| Compound | System | Theory | Remark | Result |
|---|---|---|---|---|
| pristine Cu(111) | bis(diethylamino)silane adsorbed on a full inhibitor layer of butanethiol (bound by BuSH → C4H9S* + ½ H2; 6.1 per nm²), simulation cell cross-section 1.48 nm² | r2SCAN+rVV10 | not checked against measurements | molecular adsorption energy (negative if bound) -0.46 eV |
| (2×1)-O/Mo(110) with 1/2 ML of O at 3-fold sites | reaction MoCl5 → MoCl4* + Cl* at a full inhibitor layer of (dimethylamino)trimethylsilane (bound by SiMe3(NMe2) → SiC3H9* + C2H6N*; 1.1 per nm²), less one molecule per cell,, simulation cell cross-section 1.82 nm² | r2SCAN+rVV10 | not checked against measurements; other bonds change too | reaction energy (from the separated reactants to the adsorbed products) -4.59 eV |